According to r2SCAN+rVV10 with HSE06 band edges, 1L Bi2Te3 supported on Pt(111) (remark: this method failed a lab check: a barrier's change between two contacts, against spectra) has a Schottky barrier height for holes of 1.12 eV.
At the r2SCAN+rVV10 with HSE06 band edges level, 1L PbI2 supported on RuAl(110) (remark: the sheet didn't stay whole; this method failed a lab check: a barrier's change between two contacts, against spectra) shows a Schottky barrier height for holes of 2.09 eV.
At the r2SCAN+rVV10 with HSE06 band edges level, Pm-3m Ti3InN(100) on I4/mmm Bi2O2Te(103) (remark: this method failed a lab check: a barrier's change between two metals on one substrate) shows a Schottky barrier height for holes of 0.456 eV.
According to r2SCAN with HSE06 band edges, La3Ti in contact with amorphous ZrO2 (remark: a learned potential made the glass; doubtful) has a Schottky barrier height for holes of 4.33 eV.